r²SCAN+rVV10 gives the band of the wag of NH2 bonded to Si (mixed with the motion of the slab's own bonds; 6 modes per cell) at the reacting site before the step N-H* + HfCl4 → N-HfCl3* + HCl on (10-10) surface of β-Si<sub>3</sub>N<sub>4</sub> bearing 4.5 NH<sub>2</sub> and 4.5 NH per square nanometer (cell covering 1.3 square nanometres) (remark: less sure, as it couples to atoms that were held) a relative weight of the specified vibration in the band of 70 %.

r²SCAN+rVV10 gives the band of the bend of CH bonded to two C and Co (mixed with the C-C stretch of CH bonded to two C and Co; the highest in wavenumber of 6 such; 2 modes per cell) at the reacting site after the step CoCp(CO)2 → Co(C5H5)(CO)* + CO* on clean Ru(0001) surface (cell covering 1.0 square nanometres) (remark: the product may have lower forms) a relative weight of the specified vibration in the band of 61 %.

r²SCAN+rVV10 gives the band of the skeletal bend at CH bonded to two C and two Ta (mixed with the skeletal bend at Ta bonded to two C and 10 Ta; the higher in wavenumber of 2 such; one mode per cell) at the reacting site after the step RuCp2 → Ru(C5H5)* + C5H5* on clean Ta(110) surface (cell covering 1.2 square nanometres) (remark: the product may have lower forms) a relative weight of the specified vibration in the band of 53 %.

r²SCAN+rVV10 gives the band of the Si-O stretch of OH bonded to Si (mixed with the motion of the slab's own bonds; the lower in wavenumber of 2 such; one mode per cell) at the reacting site before the step O-H* + SiHCl3 → O-SiHCl2* + HCl on amorphous SiO<sub>2</sub> slab bearing 4.1 OH per square nanometer of surface (cell covering 1.5 square nanometres) (remark: one small patch, and a learned potential made the glass; less sure, as it couples to atoms that were held) a relative weight of the specified vibration in the band of 76 %.

r²SCAN+rVV10 predicts that the band of the antisymmetric Hf-O stretch of OH bonded to two Hf (mixed with the symmetric Hf-O stretch of OH bonded to two Hf; bend of OH bonded to two Hf; 4 modes per cell) on hydroxyl-covered monoclinic HfO<sub>2</sub>(001) with 7.6 bridged OH groups per nm² (cell covering 1.1 square nanometres) (remark: less sure, as it couples to atoms that were held) has a relative weight of the specified vibration in the band of 53 %.

r²SCAN+rVV10 predicts that the band of the wag of SiH2 bonded to C and Ge (mixed with the rock of CH3 bonded to Si; Si-C stretch of CH3 bonded to Si; one mode per cell) at the reacting site after the step SiH3CH3(g) → SiH2CH3* + H* (at the two atoms of one dimer (bare Ge and bare Ge)) on adsorbate-free Ge(001)-(2x1) (cell covering 2.6 square nanometres) (remark: the product may have lower forms) has a relative weight of the specified vibration in the band of 44 %.

r²SCAN+rVV10 gives the band of the torsion of CH3 bonded to N (mixed with the skeletal bend at Hf bonded to three N and Si; rock of CH3 bonded to N; 4 modes per cell) at the reacting site after the step Si-H* + Hf(NMe2)4 → Si-Hf(NMe2)3* + HNMe2 on hydrogen-terminated Si-face 4H-SiC(0001) surface (one H on each surface Si) (cell covering 1.0 square nanometres) (remark: the product may have lower forms) a relative weight of the specified vibration in the band of 52 %.

r²SCAN+rVV10 gives the band of the torsion of CH3 bonded to N (mixed with the Hf-N stretch of N bonded to two C and Hf; torsion of CH3 bonded to C; one mode per cell) at the reacting site after the step Si-H* + Hf(NEtMe)4 → Si-Hf(NEtMe)3* + HNEtMe on H-terminated Si(111) (one H per surface Si atom) (cell covering 1.2 square nanometres) (remark: the product may have lower forms) a relative weight of the specified vibration in the band of 38 %.

r²SCAN+rVV10 gives the band of the Hf-Cl stretch of Cl bonded to Hf (one mode per cell) at the reacting site after the step O-HfCl3* + H2O → O-HfCl2(OH)* + HCl (earlier: HfCl4 binds at O-H and loses Cl as HCl) on hydroxyl-covered monoclinic ZrO<sub>2</sub>(-111) with 4.5 bridged OH groups per nm² (cell covering 1.3 square nanometres) (remark: the product may have lower forms; less sure, as it couples to atoms that were held) a relative weight of the specified vibration in the band of 61 %.

r²SCAN+rVV10 gives the band of the symmetric Mo-F stretch of F bonded to Mo (one mode per cell) at the reacting site before the step O-H* + (O)2MoF4* → (O)3MoF3* + HF (earlier: MoF6 binds at O-H and loses F as HF, then the grafted group loses F as HF to another O-H) on (0001)-oriented α-Al<sub>2</sub>O<sub>3</sub> with a hydroxylated surface (15.3 bridging OH sites/nm²) (cell covering 1.4 square nanometres) (remark: less sure, as it couples to atoms that were held) a relative weight of the specified vibration in the band of 52 %.

r²SCAN+rVV10 predicts that the band of the rock of CH3 bonded to Si (mixed with the antisymmetric Si-C stretch of CH3 bonded to Si; the lower in wavenumber of 2 such; 4 modes per cell) at the reacting site after the step SiMe3(NMe2) → SiMe3* + NMe2* on clean Cu(110) surface (cell covering 1.1 square nanometres) (remark: the product may have lower forms) has a relative weight of the specified vibration in the band of 57 %.